Computed values

ordered In0.4Ga0.6As0.8Sb0.2 (space group #8) / DFT (r2SCAN) (remark: without LO-TO splitting) / top zone-centre optical mode 252 1/cm
Cu2ZnGeTe3S (space group #8), +1.2% [010] uniaxial strain / PET-OMAD-S (machine-learned potential) (remark: without LO-TO splitting) / top zone-centre optical mode 304 1/cm
LaYCu2In6 (space group #38) / MACE-MPA-0 (machine-learned potential) (remark: without LO-TO splitting) / top zone-centre optical mode 224 1/cm
CsRbO2Cl (space group Cm) / SevenNet-0 (machine-learned potential) (remark: without LO-TO splitting) / top zone-centre optical mode 1097 1/cm